First-principles data

We ran DFT (r2SCAN) on K6NpO6 (space group R-3) and found that its energy above hull (E_hull) is 0.0 meV atom⁻¹, its E_coh is 4.17 eV/atom, its density is 3.86 g/cc and its DFT+SOC formation energy is -2.148 eV/atom. When thorium tritelluride (space group P21/m) is calculated with r2SCAN+rVV10 shifted to the HSE06 gap, the calculated blueshift of the absorption onset from the bandgap is 0.20 eV, the direct optical absorption onset E_onset at 10 μm⁻¹ is 2.05 eV and the theoretical maximum power conversion efficiency of a 0.5 μm thick solar cell from direct absorption is 26.0 %.